{"formula": "reaction Ru(CH3)Cp(CO)2(g) + chd(g) → Ru(s) + C6H6(g) + CpH(g) + 2 CO(g) + CH4(g)", "case": "chd: 1,3-cyclohexadiene", "xc": "CCSD(T) with measured sublimation enthalpies", "enthalpy of reaction at 298 K [eV]": 0.19}
{"formula": "monoclinic HfO2(-111) after fluorination to a coverage of 18.3 F/nm²", "case": "one impact of a neutral 15 eV Ar atom, incident along the normal, aimed at a point 0.1 Å from the middle of the widest gap between the top atoms, on a line that passes 1.73 Å from F 1.0 Å above the top and 1.85 Å from F 0.3 Å above the top, slab at 0 K, at the moment of the greatest force on the projectile", "xc": "r2SCAN+rVV10 on r2SCAN geometries", "remark": "not checked against measurements; one trajectory, not a mean", "potential energy referenced to the undisturbed surface and a distant projectile [eV]": 10.55}
{"formula": "AuNi3Si6", "sg": "R-3m, rhombohedral", "case": "r2SCAN structure", "xc": "HSE06 + Boltzmann transport with a constant relaxation time", "remark": "the same calculation in r2SCAN missed its lab check on Hall coefficients for a constant mean free path; so anisotropic that a polycrystal's value can lie far from the mean", "low-field ordinary Hall constant at 295 K for a field applied along the a direction (positive if hole-like) [×10⁻¹⁰ m³/C]": 3.29, "ordinary weak-field Hall coefficient at 295 K with the field along the c axis (negative for electron-like carriers) [×10⁻¹⁰ m³/C]": 2.17, "low-field ordinary Hall constant at 295 K, averaged over field directions (positive if hole-like) [×10⁻¹⁰ m³/C]": 2.92}
{"formula": "amorphous-phase Ta2O5", "case": "reaction Ta-O + NH3 → Ta-NH2 + H-O of one molecule with one Ta-O bond, at one 2.07 Å bond picked as typical, with the attacked Ta bonded to 6 O, and the leaving O to 3 Ta at angles of 106° and 106° to the bond", "xc": "rev-vdW-DF2 on r2SCAN+rVV10 geometries", "remark": "not checked against measurements; a learned potential made the glass; other bonds change too; the search is unsure in glasses with a metal", "energy of the pre-reaction complex relative to the gas-phase molecule and the bare glass [eV]": 0.57}
{"formula": "Mo native oxide, modeled as a-MoO3 with 4.1 OH/nm²", "case": "inhibitor layer of butylphosphonic acid (bound by BuPO3H2 + OH* → PC4H10O3* + H2O), 1.46 nm² cell, 0.7 molecules per nm²", "xc": "r2SCAN+rVV10", "remark": "one patch of a glass that a learned potential made; sensitive to the site; some protons have moved", "mean O-Mo bond length to the surface [Å]": 2.25, "mean net Bader charge of the largest adsorbed fragment per molecule [e]": 0.13, "Δμ per cell vs. the uninhibited surface (positive for positive end outward) [e Å]": 0.63}
{"formula": "4H-silicon carbide", "sg": "P63mc, hexagonal", "case": "F_i-B_Si, in its lowest form at each charge", "xc": "r2SCAN meta-GGA", "remark": "not checked against measurements", "lowest principal elastic dipole moment at charge 0 (positive sign: defect expands the lattice) [eV]": -6.3, "intermediate principal elastic dipole component, charge 0 (sign convention: positive = expansive) [eV]": -4.2, "largest principal value of the elastic dipole tensor in charge state 0 (positive for lattice expansion) [eV]": 27.6}
{"formula": "atomic Cl overlayer on Ni-terminated δ-Ni2Si(100), with axes b < a < c", "case": "1.05 nm² cell", "xc": "rev-vdW-DF2", "remark": "the surface itself rearranges; at best metastable in rev-vdW-DF2", "Φ at 11.5 adsorbates per nm² [eV]": 6.03, "adsorbate Bader charge, averaged over the adlayer, at 11.5 adsorbates/nm² [e]": -0.54, "Φ at 12.4 adsorbates per nm² [eV]": 6.50, "adsorbate Bader charge, averaged over the adlayer, at 12.4 adsorbates/nm² [e]": -0.48}
{"formula": "an O vacancy near the interface of amorphous SiO2 on amorphous InGaZnO4 (model 2)", "case": "0.5 Å into the amorphous InGaZnO4 from interface 2, at a site bonded to 2 In + 1 Si", "xc": "HSE06 hybrid DFT", "remark": "one site in one model; the defect moves or rebonds away from this site", "net spin polarization N↑ − N↓ in charge state +2 [Bohr magnetons]": 0.00, "shortest In···In separation across the vacancy, charge state +2 [Å]": 4.12}
{"formula": "MgCp2 adsorbed on AlN(0001), with NH2 on three in four of the top Al atoms and NH3 on the rest", "case": "coverage 1.00 per nm², intact", "xc": "r2SCAN+rVV10", "remark": "the slab has an unscreened polarization field", "net Bader charge of the adsorbate [e]": -0.01, "vacuum level shift upon adsorption [eV]": 0.29}
{"formula": "amorphous InGaZnO4 of low density (4.75 g/cm³)", "case": "O atom (bonded to 1 In, 1 Ga and 1 Zn at 1.83 to 2.09 Å) (the higher in coupling of 2 such), defect-free, quenched sample 7", "xc": "LAK on r2SCAN geometries", "remark": "such values missed their lab check; a learned potential made the glass", "oxygen-17 quadrupolar coupling C_Q [MHz]": 4.80}
{"formula": "ordered Hf0.5Zr0.5O2", "sg": "Pc, monoclinic", "case": "point defect In_i, an ordered alloy, in the lowest form on its migration path", "xc": "DFT (PBEsol)", "remark": "depends on the cell's size; a rival form or path lies close; not checked against measurements", "algebraically smallest eigenvalue of Pij, the elastic dipole tensor, in the +3 charge state with EF at the valence-band edge (positive if the crystal expands) [eV]": 22.5, "middle principal elastic dipole moment at charge +3, Fermi level at VBM (sign convention: positive expands the crystal) [eV]": 26.7, "highest elastic dipole principal value for the defect with charge +3, Fermi level at the top of the valence band (expansion positive) [eV]": 41.7}
{"formula": "breakdown of Al(CH3)3 already adsorbed on Al/Sc-terminated Al3Sc(111) into Al(CH3)2* and CH3*", "xc": "harmonic transition-state theory on r2SCAN+rVV10//rev-vdW-DF2", "remark": "the same calculation in rev-vdW-DF2 missed its lab check on barriers", "log10(kf/s⁻¹) at 200 °C": 10.3, "log10(kf/s⁻¹) at 300 °C": 10.6, "log10(kf/s⁻¹) at 400 °C": 10.8, "log10(k_rev/s⁻¹) at 300 °C, per site at unit coverages": 7.3, "log10 of the reaction probability per gas-surface collision at 300 °C": 0.0}
{"formula": "bare Ir(111)", "case": "F atom (bonded to C) of intact adsorbed CF, coverage 0.98 per nm²", "xc": "PBEsol ΔSCF on r2SCAN+rVV10 geometries", "remark": "its lab check passed, but had no case like this", "F 1s core-electron binding energy (CEBE) from EF on a scale anchored to one measured line [eV]": 685.76}
{"formula": "gaseous MoCpH(CO)3", "case": "name: tricarbonyl(cyclopentadienyl)hydridomolybdenum", "xc": "ωB97M-V//ωB97X-D3(BJ)", "remark": "not checked against measurements", "vertical ionization energy [eV]": 7.88, "IP_ad [eV]": 7.43, "vertical detachment energy of the rearranged negative ion [eV]": 1.73}
{"formula": "the reaction Ni(cyclo[C(CHCH3)CHCHCHCH])* → Ni* + cyclo[C(CHCH3)CHCHCHCH]* on Si-terminated NiSi2(111)", "xc": "harmonic transition-state theory on RPBE//rev-vdW-DF2", "log10(k_rev/s⁻¹) at 300 °C, per site at unit coverages": 12.1}
{"formula": "gas-phase dissociative electron attachment e⁻ + SiHMe2Cl → SiHMe2 + Cl⁻", "xc": "PBE0-D3(BJ)//ωB97X-D3(BJ)", "remark": "not checked against measurements", "minimum energy thermochemically required for the reaction at 0 K [eV]": 1.32}
{"formula": "wz-Al0.67Sc0.33N with a cation-site La concentration of 16.7%", "case": "stress-free, one quasi-random Al24Sc16La8N48 cell", "xc": "DFT-LDA", "remark": "the same calculation in r2SCAN+rVV10 missed its lab check", "ε∞,⊥": 6.41, "high-frequency dielectric constant parallel to the c axis": 6.57}
{"formula": "the aqueous equilibrium [MoO2(C4H5O6)(OH)(H2O)] ⇌ [MoO2(C4H4O6)(OH)(H2O)]⁻ + H⁺", "case": "ligand, in any protonation state: L-tartrate", "xc": "PBE0-D3(BJ)/SMD//B3LYP-D4 with 12 explicit outer waters", "remark": "the same calculation in ωB97M-V/SMD missed its lab check; the method's mean absolute error on like measurements is 2.2 log units", "pKa value at 25 °C": 2.5}
{"formula": "C", "sg": "Fd-3m", "case": "interstitial N, neutral, 1 unpaired electron", "xc": "HSE06 hybrid DFT", "remark": "from a small supercell, whose images affect the defect strongly", "nearest-neighbor N–C distance [Å]": 1.26, "spring constant for stretching between nitrogen and the closest carbon atom [eV/Å²]": 69.5, "distance from N to each of its 2nd to 3rd closest C neighbors [Å]": 1.38, "N–C stretching force constant for the 2nd to 3rd nearest C atoms [eV/Å²]": 32.7}
{"formula": "bare NiAl(110) surface", "case": "surface Al atom (bonded to 6 Ni and 3 Al, and to F and C of the adsorbate; 0.1 Å above the adsorbate-free surface's top heavy atom) beside reacted hexafluorobutadiene (split into 2 × F (on Al) and C4F4 (on Al and Ni)), coverage 1.08 per nm²", "xc": "RPBE ΔSCF on r2SCAN+rVV10 geometries", "remark": "its lab check passed, but had no case like this; other products may be lower", "Al 2p3/2 core-level shift with respect to the substrate line [eV]": 0.91}
{"formula": "Ir6 cluster on Cu(100)", "case": "lowest form found, unreacted with the surface", "xc": "RPBE", "remark": "the same calculation in r2SCAN+rVV10 missed its lab check; a larger cell may hold a lower, longer shape; rests on an intact structure that is metastable against reacting with the surface", "ΔE of fission into supported clusters of size 3 and 3 [eV]": 2.05}
{"formula": "amorphous In-Ga-Zn-O (In:Ga:Zn = 1:1:4)", "case": "O atom (of those within 4 Å) whose 1s level changes most at an O vacancy (charge +2)", "xc": "r2SCAN with half a core hole", "remark": "such values missed their lab check; a learned potential made the glass; some sites include a lasting rearrangement of the glass", "onset energy E_onset of the O K absorption edge at 0.25 Mb (average of 16 site values, 1 eV broadening, calibrated against the measured ZnO peak) [eV]": 531.72, "min E_onset of the O K edge (16 sites, σ_abs = 0.25 Mb, broadening 1 eV, aligned to exp. ZnO peak) [eV]": 530.83, "photon energy at which the O K-edge absorption cross-section rises to 0.25 Mb (highest of 16 sites, 1 eV broadening, calibrated on the experimental ZnO peak) [eV]": 533.08, "1σ scatter of the O K-edge XAS onset over 16 sites [eV]": 0.58, "photon energy at which the O K-edge absorption cross-section rises to 0.25 Mb (mean of the 4 sites where the absorber is bonded to 1 In, 1 Ga and 1 Zn, 1 eV broadening, calibrated on the experimental ZnO peak) [eV]": 531.56, "mean O K-edge absorption onset over the 3 sites bonded to 4 Zn (cross-section threshold 0.25 Mb, 1 eV broadening, calibrated to the measured ZnO peak) [eV]": 531.79}
{"formula": "wurtzite Al0.67Sc0.33N alloyed with Mg and Hf at 2.08% and 2.08% of the cation sites, respectively", "case": "stress-free, one quasi-random Al30Sc16HfMgN48 cell", "xc": "r2SCAN+rVV10", "mass density ρ [g cm⁻³]": 3.576, "effective IR-active phonon frequency for E ⊥ c [cm^-1]": 609, "effective IR-active phonon frequency for E ∥ c [cm^-1]": 481}
{"formula": "InGaZnO4:Zr (R3m, 25% substitution on the Ga site, [Zr] = 3.1×10²¹ cm⁻³)", "case": "crystal with Ga and Zn in separate layers, periodic array of neutral dopants, at the undoped r2SCAN lattice, no spin-orbit coupling", "xc": "HSE06 on r2SCAN geometries", "remark": "not checked against measurements", "shift of the valence band maximum on doping, referenced to the host atomic cores [eV]": -0.143, "VBM spectral weight [%]": 93, "percentage contribution of zirconium to the valence band maximum (VBM) [%]": 0.6, "CBM shift upon doping, with host-core alignment [eV]": -0.198, "CBM spectral weight [%]": 91, "zirconium character of the conduction band edge [%]": 1.8}
{"formula": "reaction C2* → 2 C* on Ni/Si-terminated NiSi(010) (axes b < a < c)", "xc": "harmonic transition-state theory on RPBE//rev-vdW-DF2", "remark": "the surface itself rearranges", "log10(kf/s⁻¹) at 200 °C": -2.1, "log10(kf/s⁻¹) at 300 °C": 0.5, "log10(kf/s⁻¹) at 400 °C": 2.4, "log10(k_rev/s⁻¹) at 300 °C, per site at unit coverages": 1.1}
{"formula": "bond scission step c-[C(CH2)CCHCHCH]* → c-[C(CH2)CCCHCH]* + H* on the Sc/Si termination of ScSi(010) (lattice constants c < a < b)", "xc": "optB88-vdW//rev-vdW-DF2", "remark": "the same calculation in rev-vdW-DF2 missed its lab check", "transition-state energy relative to the adsorbed reactant [eV]": 1.54}
{"formula": "gaseous SrMe2", "case": "name: dimethylstrontium", "xc": "ωB97M-V//ωB97X-D3(BJ)", "C 2p component of the MO emptied upon vertical ionization [%]": 83, "C 2s component of the MO emptied upon vertical ionization [%]": 8, "contribution from outside the free atoms' occupied shells to the orbital emptied by vertical ionisation [%]": 6, "RMS radius of the orbital vacated by vertical ionization [Å]": 2.3}
{"formula": "hydroxylated m-ZrO2(-111) with 4.5 bridging OH/nm²", "case": "reaction C6H11O* + H2 → C6H12O + H* at a full inhibitor layer of 3-hexyne (bound by hexyne + H* → C6H11*; 3.0 per nm²), 1.33 nm² cell", "xc": "ωB97M-V//r2SCAN+rVV10", "remark": "r2SCAN+rVV10 missed its lab check on layers' densities and losses", "ΔEr for forming the adsorbed products from the non-interacting reactants [eV]": 1.12, "ΔE_rxn (separated reactants → separated products) [eV]": 2.26, "E_des of the gaseous product [eV]": 1.14}
{"formula": "gas-phase ion-pair formation e⁻ + MoOCl(OMe) → MoOCl⁻ + OCH3⁺ (rearranged) + e⁻", "xc": "B2GP-PLYP-D3(BJ)//ωB97X-D3(BJ)", "remark": "not checked against measurements; a ground state's spin is unsure", "minimum energy thermochemically required for the reaction at 0 K [eV]": 9.93}
{"formula": "amorphous In-Ga-Zn-O (In:Ga:Zn = 2:1:1)", "case": "Zn atom (bonded to 4 O; 2.48 Å from the defect) at interstitial H (charge -1; as a hydroxyl; nearest metals Zn at 2.4 Å, Zn at 2.5 Å, In at 2.6 Å, In at 2.8 Å and In at 3.0 Å)", "xc": "HSE06 on r2SCAN geometries", "remark": "such values missed their lab check; a learned potential made the glass; metals trap two of the electrons, and in HSE06 such forms are almost never as stable as charge +1; the sign means little, as η is near 1", "C_Q(⁶⁷Zn) [MHz]": -16.0}
{"formula": "amorphous Ga-Zn oxide (Ga:Zn = 5:1)", "case": "O atom (bonded to 2 Ga and 1 Zn at 1.85 to 2.08 Å), defect-free, quenched sample 2", "xc": "HSE06 on r2SCAN geometries", "remark": "such values missed their lab check; a learned potential made the glass", "oxygen-17 quadrupolar coupling C_Q [MHz]": 5.72}
{"formula": "amorphous In-Ga oxide (In:Ga = 3:1)", "case": "In atom (bonded to 5 O; to 6 O without the defect; 3.42 Å from the defect) at an O vacancy holding one H (charge +1; as H on metal; the missing O was bonded to 4 In; nearest metals In at 2.1 Å, In at 2.2 Å, In at 2.3 Å, In at 3.0 Å and Ga at 3.3 Å)", "xc": "r2SCAN meta-GGA", "remark": "such values missed their lab check, which had only other elements; a learned potential made the glass", "quadrupole coupling constant C_Q of ¹¹⁵In [MHz]": 273, "EFG asymmetry parameter η": 0.42}